First-principles data

| crystal | symmetry | case | theory | remark | result |
|---|---|---|---|---|---|
| bare Si(100) in the p(2×2) buckled-dimer reconstruction | - | N atom (in C3H8N; bonded to 2 C, and to Si of the surface) of the adsorbed product of the step Hf(NEtMe)4 → Hf(NEtMe)3* + NEtMe*, surface coverage 0.85 nm⁻² | r2SCAN+rVV10 | the product may have lower forms | N–C bond length 1.45 Å; d(N–Si_surf) 1.74 Å; height above the topmost non-hydrogen atom of the adsorbate-free surface 1.4 Å |
| hydroxylated α-Al₂O₃(0001) slab bearing 15.3 bridging OH per square nanometer of surface | - | band of the symmetric Si-C stretch of CH3 bonded to Si (one mode per cell) at the reacting site after the step O-H* + SiMe3(NMe2) → O-SiMe3* + HNMe2, cell covering 1.4 square nanometres | r2SCAN+rVV10 | the product may have lower forms | mean length of the bonds involved in the stretch 1.883 Å; Cartesian spring constant between the bonded atoms along the internuclear axis 13.8 eV/Å²; contrib. of named motion to band 40 % |
| C in an interstitial site at the Si-terminated 3C-SiC(111)/Si-terminated NiSi₂(111) coincidence boundary | - | interfacial solute density of one atom per 1.13 nm², 9:13 surface cells in coincidence at 13.9°, SiC side strained by 2.9% and 2.9% | PBEsol | the same calculation in r2SCAN missed its lab check; an idealized interface, with no sites tried inside the SiC; the conductor would break within itself first; includes a transfer of charge that parted faces wouldn't have | Rice-Wang strengthening energy per solute atom (positive = strengthening, negative = embrittling), solute remaining on the SiC surface -1.13 eV |
| cubic GaP | No. 216 | 90° Shockley partial dislocation, Burgers vector 1/6⟨112⟩, line along ⟨110⟩, glide plane (111), core structure: glide set, with the single-period reconstruction, dipole array with cores 19 Å apart | dielectric-dependent r2SCAN hybrid on r2SCAN geometries | the same calculation in r2SCAN missed its lab check; the cell has little or no gap, so it may not be converged | core energy relative to the lowest-energy core structure in r2SCAN, average of the Ga and P cores 0.052 eV/Å |
| Mo(110) (clean surface) | - | reaction Mo(NMe2)4 → Mo(NMe2)3* + NMe2* (Mo(NMe2)4 = tetrakis(dimethylamido)molybdenum) at a full inhibitor layer of (dimethylamino)trimethylsilane (bound by SiMe3(NMe2) → SiC5H14N* + ½ H2; 2.0 per nm²), 1.54 nm² supercell, gas pressure 10 Pa | transition-state theory on r2SCAN+rVV10 | not checked against measurements; a structure isn't fully relaxed; from a constrained structure, not a true saddle; the final products' energy is unknown; the inhibitors move aside, over an unknown barrier; the top may be a constrained point on the way into the layer; with estimated vibrations | common logarithm of the net per-site reaction rate in s⁻¹ at 150 °C, competition from other reactions ignored -33.6; common logarithm of the net per-site reaction rate in s⁻¹ at 250 °C, competition from other reactions ignored -28.1; common logarithm of the net per-site reaction rate in s⁻¹ at 350 °C, competition from other reactions ignored -24.4 |
| amorphous indium-gallium oxide (1:5 In:Ga) | - | O atom (bonded to 1 In and 2 Ga; 2.56 Å from the defect) at an O vacancy holding one H (charge -1; as H on metal; the missing O was bonded to 3 Ga; nearest metals Ga at 1.9 Å, Ga at 2.0 Å, Ga at 2.6 Å, Ga at 3.2 Å and Ga at 3.4 Å) | r²SCAN | not checked against measurements; a learned potential made the glass; metals trap two of the electrons, and in HSE06 such forms are almost never as stable as charge +1; without the cell's charged background, about 0.2 eV higher per unit of positive charge; with the core hole its sign may differ | O 1s binding energy shift in the initial-state approximation, relative to the O mean in the pristine film -0.20 eV; initial-state ΔBE(O 1s) vs. the same atom without the defect -0.13 eV |
| Y,F-codoped polar orthorhombic ZrO₂ (Pca2₁) with Y on 12.5% of cation sites and F on 6.25% of anion sites | - | all stresses relaxed to zero, one SQS model Zr₂₈Y₄O₆₀F₄, homogeneous (not domain-wall) switching with polar and spacer layers swapped | HSE06 on r2SCAN+rVV10 geometries | not checked against measurements | transition-state energy for polarization switching, relative to the initial polar state 76.3 meV per formula unit |
| alpha-quartz SiO2 | P3221 | As on O's site | HSE06 | not checked against measurements | ZPL for capture of a valence-band hole (initial charge state -1) 5.15 eV; Franck–Condon relaxation energy on hole trapping by the -1 charge state 1.00 eV; mean phonon energy Eph for capture of a hole by the -1 charge state 88 meV; lower bound on the HR factor for hole capture at charge -1 11.4; classical hole capture barrier from the configuration coordinate diagram (initial charge -1) 4.33 eV; free-to-bound emission peak (radiative hole capture, initial q = -1) 4.15 eV |
| w-Al₀.₆₇Sc₀.₃₃N:B with B at 8.33% of cation sites | - | (0001) layer biaxially strained by +2%, one Al₂₈Sc₁₆B₄N₄₈ quasirandom cell, no configurational averaging | PBEsol | not checked against measurements | c-axis longitudinal speed of sound under open-circuit conditions 7.75 km s⁻¹ |
| aqueous [Ni(C5H10NO2S)(H2O)3]⁺ | - | octahedral, triplet, ligand bound by 1 amine N, 1 carboxyl O and 1 thioether S; ligand, in any protonation state: L-methioninate | B3LYP-D4/C-PCM with no outer waters | - | nickel–carboxyl oxygen bond length 2.050 Å; distance from the Ni center to the coordinated amine nitrogen 2.060 Å; bond length from Ni to the ligand's thioether S 2.448 Å; shortest Ni–Ow bond distance 2.115 Å; longest Ni–O(aqua) distance 2.150 Å |
| amorphous In-Ga-Zn oxide (In:Ga:Zn = 2:2:1) | - | O atom (bonded to 2 In and 1 Ga; 2.53 Å from the defect) at interstitial H (charge +1; as a hydroxyl; nearest metals Ga at 2.4 Å, In at 2.5 Å, Ga at 2.5 Å, Zn at 2.6 Å and Ga at 2.9 Å) | r²SCAN | not checked against measurements; a learned potential made the glass; without the cell's charged background, about 0.2 eV higher per unit of positive charge; with the core hole its sign may differ | O 1s binding energy shift in the initial-state approximation, relative to the O mean in the pristine film 0.23 eV; initial-state ΔBE(O 1s) vs. the same atom without the defect 0.27 eV |
| Ru at the Σ5 (210)[001] symmetric tilt grain boundary in fcc Cu | - | one solute atom per 0.86 nm² | r²SCAN | only its sign was checked against measurements | change in ideal work of separation per segregant atom, Rice-Wang thermodynamic model, segregant remaining at its as-fractured site (negative if embrittling) 0.87 eV; ΔW_sep per unit area, no solute redistribution after cleavage 0.16 J m-2 |
| Si dangling bond (backed by two O and one Ge) with added Cl near the interface of SiO2 on Ge(001) | - | distance from interface 2 into the amorphous SiO₂: 1.1 Å | HISS | one site in one model; shallow levels aren't counted; a lower structure may be missing | charge state of lowest formation energy over the whole Ge band gap 0.00 e |
| amorphous SiCN:H with a hydrogen content of 39 at.% (simulation cell Si₃₆N₂₂C₂₈H₅₄) | - | one HCl molecule, bottleneck of one cell, d(center–nearest atom) = 1.8 Å in the unperturbed host, guest–host d_min = 1.83 Å for H···H | r2SCAN+rVV10 | not checked against measurements; the glass is a bond-switching model; for the intact gas, which may also react with the glass; what the saddle joins is unconfirmed; the top is approximate, as no saddle converged | overall permeation barrier along the optimal minimum-energy path (MEP) through the glass, referenced to the isolated gas species 0.06 eV; diffusion activation energy ED (maximum along the most favourable pathway through the glass, measured from the most stable site) 0.52 eV; ZPVE contribution to the permeation energy barrier 0.05 eV |
| Ni(CH3CH(CH3)NCHCHNC(CH3)CH3)(iPr-dad) adsorbed on Ni/Si-terminated NiSi(111) precovered with 13.0 Si per nm² | - | 1.54 nm² cell, iPr-dad: 1,4-diisopropyl-1,4-diazabutadiene | optB88-vdW//rev-vdW-DF2 | the same calculation in rev-vdW-DF2 missed its lab check on clean surfaces; the surface itself rearranges; the search may have missed a lower arrangement of the layer | formation energy w.r.t. Ni(s) + CH₄(g) + NH₃(g) + H₂(g) 12.70 eV; change in adsorbate binding energy from the clean surface (positive = weakened, negative = strengthened) 1.21 eV |
| surface step Ti(NH₃)(ads) → Ti(ads) + NH₃(ads) on TiN(100) with mixed N/Ti termination | - | - | rev-vdW-DF2 | this method puts whole depositions too far uphill | ΔEr (each adsorbed species calculated separately) 0.24 eV |
| aqueous conversion of [Sr(C2H3O2)(H2O)8]⁺ (capped square antiprismatic, singlet, ligand bound by 1 carboxyl O) to [Sr(C2H3O2)(H2O)6]⁺ (dodecahedral, singlet, ligand bound by 2 carboxyl O) | - | balanced by liquid water; ligand, in any protonation state: acetate | PBE0-D3(BJ)/SMD//B3LYP-D4 with no outer waters | not checked against measurements | standard Gibbs free energy change at 25 °C -11.2 kJ mol⁻¹ |
| a-InGaZnO₄ (low density, 5.24 g/cc) | - | O atom (neighbours Ga at 1.84 Å (which has 4 O), Ga at 1.88 Å (3 O), In at 2.07 Å (5 O); 2.97 Å from the defect) at an O vacancy (charge 0; the missing O was bonded to 1 In, 1 Ga and 1 Zn; nearest metals Ga at 1.5 Å, Zn at 1.7 Å, In at 2.3 Å, Zn at 3.0 Å and Zn at 3.2 Å) | r²SCAN | such values missed their lab check; a learned potential made the glass; the structure isn't a minimum in HSE06 | oxygen-17 quadrupolar coupling C_Q 5.29 MHz; asymmetry parameter η of the electric field gradient tensor 0.34 |
| clean RuAl(110) | - | surface Ru atom (bonded to 6 Al and 4 Ru, and to Br of the adsorbate; level with the adsorbate-free surface's top heavy atom; one of 3 alike) beside reacted SiBr4 (split into BrSi (on Ru), 2 × Br (on Al and Ru) and Br (on Ru)), surface coverage 1.00 nm⁻² | r2SCAN ΔSCF on r2SCAN+rVV10 geometries | its lab check passed, but had no case like this; its calibration, in a metal, may not carry over; other products may be lower | BE(Ru 3d5/2) relative to the Fermi edge with single-line experimental calibration 278.72 eV |
| monoclinic HfO2 | P21/c | Y on Hf's site next to a vacancy of O, charge 0, spin 1/2, on the O site with 3 Hf at a mean 2.08 Å, about C1 symmetry, nucleus: O with 3 Hf at 2.10 to 2.26 Å and 1 Y at 2.29 Å, 4.5 Å from the atom with the most spin | DD-PBE0 on HSE06 geometries | - | ¹⁷O Fermi contact term -7.52 MHz; b(¹⁷O) in A∥ = a + 2b -3.19 MHz; ¹⁷O CQ 1.70 MHz; ∫(ρ↑ − ρ↓) dV over the atom's Voronoi cell 0.045 electrons |
| Al(N(CH3)2)3 adsorbed on Al/Ir-terminated IrAl(110) | - | - | detailed balance with unit sticking on RPBE//rev-vdW-DF2 | the same calculation in rev-vdW-DF2 missed its lab check on binding energies | common logarithm of the desorption rate coefficient k_des in s⁻¹ at 200 °C 8.3; common logarithm of the desorption rate coefficient k_des in s⁻¹ at 300 °C 10.2; common logarithm of the desorption rate coefficient k_des in s⁻¹ at 400 °C 11.5 |
| rhombohedral Ni₃AuSi₆ | No. 166 | relaxed using the r2SCAN functional | r2SCAN with spin–orbit coupling + Boltzmann transport with a constant mean free path | the same calculation in r2SCAN missed its lab check; so anisotropic that a polycrystal's value can lie far from the mean | single-band carrier concentration at 295 K from the absolute value of the mean RH 2.66 ×10²² cm⁻³; 295 K Hall mobility per nm of MFP 1.31 cm² V⁻¹ s⁻¹ |
| gas-phase reaction Si(nPr)Cl3 + HF → SiFCl3 + C3H8 | - | - | PBE0-D3(BJ) | not checked against measurements; the barrier from the reactants' complex may be much higher | enthalpy of activation at 298 K (one step, relative to separated reactants) 159.9 kJ mol⁻¹; ΔS‡ (298 K, 1 bar), one step, relative to separated reactants -152 J/(mol K) |
| Si adatom on Ru/Si-terminated Pnma Ru2Si(100) | - | bulk-terminated, minimum-surface-energy termination | RPBE | the same calculation in r2SCAN missed its lab check on pure metals' adatoms; this ideal face wouldn't be stable in equilibrium | activation energy for migration along [010] 1.21 eV; migration energy perpendicular to [010] 1.39 eV |
| thermally activated (plasma-free) ALD of NbSi₂ on NbSi₂(10-12) with Si termination, half-cycles in the order NbCl₅, SiH₂Cl₂ | - | doses: 10 Pa for 2 s then 100 Pa for 10 s, with 5 s purges | a mean-field microkinetic model on rev-vdW-DF2 (worse than guessing on published processes) | this model missed its lab check; some by-products' volatility is assumed; saturation is unsure, as dense layers rebuild the surface; no growth of NbSi2, with solid Nb3Cl8 favoured; that may be false, as this functional puts deposition too far uphill | net areal density of Nb atoms added per cycle at 100 °C 0.00 atoms/nm²; net areal density of Si atoms added per cycle at 100 °C 0.00 atoms/nm² |
| SiO2 on the polar faces of 4H-SiC (model 3) | - | Si atom (bonded to 3 O at 1.67 to 1.78 Å and 2 C at 1.95 to 2.09 Å; bonded to the added C; 1.2 Å into the amorphous SiO2 from the interface at the C face (000-1) of 4H-SiC) at interstitial C (charge -1; spin moment 1 μB; 0.4 Å into the amorphous SiO2 from the interface at the C face (000-1) of 4H-SiC) in a stack | r2SCAN ΔSCF on HSE06 geometries | atoms' shifts narrowly missed their lab check; one small model of the interface; the mean of any spin-split line; a lower structure may be missing; the frozen core made Si's shifts 12% too large in test molecules; not converged with the cell's size | Si 2p core-level shift relative to the same atom in the defect-free structure -1.16 eV |
| amorphous indium gallium zinc oxide with an atomic ratio of In:Ga:Zn = 3:1:2 | - | O atom (bonded to 2 In and 1 Zn; to 3 In and 1 Zn without the defect; 2.41 Å from the defect) at an O vacancy (charge +2; the missing O was bonded to 3 In and 1 Zn; nearest metals Zn at 1.9 Å, In at 2.3 Å, In at 2.4 Å, In at 2.6 Å and In at 3.4 Å) | r²SCAN | not checked against measurements; a learned potential made the glass; includes a lasting rearrangement of the glass; without the cell's charged background, about 0.2 eV higher per unit of positive charge; with the core hole its sign may differ | O 1s binding energy shift in the initial-state approximation, relative to the O mean in the pristine film -0.24 eV; initial-state ΔBE(O 1s) vs. the same atom without the defect 0.32 eV |
| beta-Ga₂O₃ | No. 12 | point defect Niᵢ | DD-RSH-CAM | a lower state may be missing; a further charge may be stable; this method missed its lab check | lower end of the stable charge-state range 0.00 e |
| symmetric [1-100] tilt GB on the (33-64) plane in hcp Ru | - | - | RPBE | the same calculation in r2SCAN missed its lab check; a lower structure may exist; may depend on the cell's size | interfacial energy of the grain boundary 1.939 J m-2 |
| reaction 3 MoH2Cp2(g) + 4/3 SiH3Cl(g) → Mo3Si(s) + 1/3 SiCl4(g) + 6 CpH(g) + 2 H2(g) | - | - | optB88-vdW//rev-vdW-DF2 | this method missed its lab check, putting depositions too far uphill | electronic energy change of the reaction, ΔE -0.73 eV; ΔG at 200 °C with each gas at 1 bar -3.54 eV; ΔG at 300 °C with each gas at 1 bar -4.16 eV; ΔG at 400 °C with each gas at 1 bar -4.76 eV |
| I⁻ + InF₂⁺ ion-pair channel of gas-phase InF₂I under electron impact | - | - | B2GP-PLYP-D3(BJ)//ωB97X-D3(BJ) | not checked against measurements | thermochemical threshold at 0 K 8.76 eV |
| elementary step CCHCHCO* + * → CCCHCO* + H* on W(110) | - | - | harmonic transition-state theory on optB88-vdW//rev-vdW-DF2 | the same calculation in rev-vdW-DF2 missed its lab check on barriers | log10 k_fwd (s⁻¹) at 200 °C 1.3; log10 k_fwd (s⁻¹) at 300 °C 3.4; log10 k_fwd (s⁻¹) at 400 °C 4.9; common logarithm of the rate constant of the back reaction in s⁻¹ per site, at 300 °C and unit coverages 2.9 |